| crystal | system | theory | remark | electric quadrupole coupling constant C_Q of the O-17 nucleus [MHz] | quadrupole asymmetry parameter η |
|---|---|---|---|---|---|
| amorphous phase of InGaZnO<sub>4</sub> (270 K/ps quench) | O atom (bonded to 2 Ga and 1 Zn; 3.49 Å from the defect) at an O vacancy (charge 0; the missing O was bonded to 3 In and 1 Ga; nearest metals In at 1.5 Å, In at 2.1 Å, In at 2.4 Å, Ga at 2.8 Å and In at 3.7 Å) | DFT-r2SCAN | such values missed their lab check; a learned potential made the glass | 3.74 | 0.73 |